Q: What does r2SCAN give for La4Rh3 [I-43d]?
A: The ε_2 at 3 eV excluding the intraband (Drude) term is 17 and the ε_2 at 5 eV excluding the intraband (Drude) term is 7.5.

Q: What does r2SCAN give for As1 Ca1 Ni1 [P-6m2, no. 187]?
A: The ε_2 at 3 eV excluding the intraband (Drude) term is 4.4 and the ε_2 at 5 eV excluding the intraband (Drude) term is 5.7.

Q: What does r2SCAN+rVV10 give for Pd2 Rh2 Sb4 Sr3 [P-3m1, no. 164]?
A: The ε_2 at 0.5 eV excluding the intraband (Drude) term is 14, the ε_2 at 0.75 eV excluding the intraband (Drude) term is 29, the ε_2 at 1 eV excluding the intraband (Drude) term is 25, the ε_2 at 1.25 eV excluding the intraband (Drude) term is 9.8, the ε_2 at 1.5 eV excluding the intraband (Drude) term is 6.9 and the ε_2 at 2 eV excluding the intraband (Drude) term is 11.

Q: What does r2SCAN give for Ti3Co2Rh [P4/mmm]?
A: The ε_2 at 0.5 eV excluding the intraband (Drude) term is 55, the ε_2 at 0.75 eV excluding the intraband (Drude) term is 36, the ε_2 at 1 eV excluding the intraband (Drude) term is 28, the ε_2 at 1.25 eV excluding the intraband (Drude) term is 22, the ε_2 at 1.5 eV excluding the intraband (Drude) term is 16 and the ε_2 at 2 eV excluding the intraband (Drude) term is 17.

Task: estimate the r2SCAN result for Au2 Mg1 Sc1 Zn2 [P-3m1, no. 164].
Answer: ε_2 at 0.5 eV excluding the intraband (Drude) term 61, ε_2 at 0.75 eV excluding the intraband (Drude) term 43, ε_2 at 1 eV excluding the intraband (Drude) term 26, ε_2 at 1.25 eV excluding the intraband (Drude) term 15, ε_2 at 1.5 eV excluding the intraband (Drude) term 12 and ε_2 at 2 eV excluding the intraband (Drude) term 11

Q: What does r2SCAN+rVV10 give for Hg2 In1 Se1 [C2/m, no. 12]?
A: The ε_2 at 3 eV excluding the intraband (Drude) term is 15 and the ε_2 at 5 eV excluding the intraband (Drude) term is 5.5.

Q: What does r2SCAN give for Ba2Hg3Sn [Cm]?
A: The ε_2 at 0.5 eV excluding the intraband (Drude) term is 25, the ε_2 at 0.75 eV excluding the intraband (Drude) term is 25, the ε_2 at 1 eV excluding the intraband (Drude) term is 25, the ε_2 at 1.25 eV excluding the intraband (Drude) term is 33, the ε_2 at 1.5 eV excluding the intraband (Drude) term is 26 and the ε_2 at 2 eV excluding the intraband (Drude) term is 20.

Q: What does r2SCAN give for Si7 Y4 [Pmm2, no. 25]?
A: The ε_2 at 3 eV excluding the intraband (Drude) term is 15 and the ε_2 at 5 eV excluding the intraband (Drude) term is 9.0.

Task: estimate the r2SCAN result for F6 Ga1 Li1 Yb1 [P-31c, no. 163].
Answer: ε_2 at 0.5 eV excluding the intraband (Drude) term 0.96, ε_2 at 0.75 eV excluding the intraband (Drude) term 0.38, ε_2 at 1 eV excluding the intraband (Drude) term 0.23, ε_2 at 1.25 eV excluding the intraband (Drude) term 0.19, ε_2 at 1.5 eV excluding the intraband (Drude) term 0.23 and ε_2 at 2 eV excluding the intraband (Drude) term 0.05

Q: What does r2SCAN give for D03 YMg3?
A: The ε_2 at 0.5 eV excluding the intraband (Drude) term is 6.3, the ε_2 at 0.75 eV excluding the intraband (Drude) term is 14, the ε_2 at 1 eV excluding the intraband (Drude) term is 34, the ε_2 at 1.25 eV excluding the intraband (Drude) term is 44, the ε_2 at 1.5 eV excluding the intraband (Drude) term is 25 and the ε_2 at 2 eV excluding the intraband (Drude) term is 20.

Q: What does r2SCAN give for Heusler Cu2ZrAl [Fm-3m]?
A: The ε_2 at 3 eV excluding the intraband (Drude) term is 13 and the ε_2 at 5 eV excluding the intraband (Drude) term is 13.

Q: What does r2SCAN give for Hf2 Ir1 Pt1 [Cmcm, no. 63]?
A: The ε_2 at 0.5 eV excluding the intraband (Drude) term is 41, the ε_2 at 0.75 eV excluding the intraband (Drude) term is 30, the ε_2 at 1 eV excluding the intraband (Drude) term is 32, the ε_2 at 1.25 eV excluding the intraband (Drude) term is 30, the ε_2 at 1.5 eV excluding the intraband (Drude) term is 24 and the ε_2 at 2 eV excluding the intraband (Drude) term is 20.